[r2SCAN+rVV10] monoclinic K₃Ce₂TiSe₆ (No. 12): electron density-of-states effective mass = 2.1 m_0, Nc at room temperature = 7.6e+19 cm^-3, gap to the next-higher conduction band in the same spin channel = 0.04 eV, energy of the opposite-spin conduction band minimum above the CBM = 0.42 eV, valence band DOS mass = 15 m_0, effective density of states in the valence band at room temperature = 1.4e+21 cm^-3
[r2SCAN+rVV10] monoclinic Tl₃Ba₂UTe₆ (No. 12): hole effective mass at 19° from the normal to the bc plane = 0.95 m_0, hole effective mass at 19° from the c axis = 1.2 m_0, hole mass along the b-axis = 1.3 m_0